rev-vdW-DF2 gives subsurface interstitial N under the Si-terminated ZrSi2(021) surface (axes c < a < b, the most weakly bound atom of an adsorbed layer of 9.8 N atoms/nm² (6 per cell), with the others left on the surface, most stable site 2.58 to 5.16 Å deep) (remark: this method missed its lab check on pure metals; the layer reconstructs the surface, and other reconstructions may be lower) an energy relative to adsorbed N of 1.79 eV.

RPBE on rescaled rev-vdW-DF2 geometries predicts that interstitial N just below the surface of Mo/Si-terminated tetragonal MoSi2(110) (N adlayer at 9.3 at./nm² (5 at./cell), most weakly held atom buried at its energetically preferred site no more than 2.15 Å down, rest of the layer still on the surface) (remark: the same calculation in rev-vdW-DF2 missed its lab check on pure metals; the layer reconstructs the surface, and other reconstructions may be lower; a whole plane shifted sideways, so it may depend on the slab's size; reference state: metastable, as a structure with another adatom moved lies lower) has an energy relative to adsorbed N of -0.60 eV.

r2SCAN+rVV10 on rescaled rev-vdW-DF2 geometries predicts that subsurface interstitial N under the Si-terminated C49-TiSi2(021) surface (axes a < c < b, the most weakly bound atom of an adsorbed layer of 9.8 N atoms/nm² (8 per cell), with the others left on the surface, most stable site 2.37 to 4.73 Å deep) (remark: the same calculation in rev-vdW-DF2 missed its lab check on pure metals; the real surface would probably be partly covered by its own adatoms; the layer reconstructs the surface, and other reconstructions may be lower; reference state: metastable, as a structure with one of the layer's atoms under the surface lies lower) has an energy relative to adsorbed N of 1.59 eV.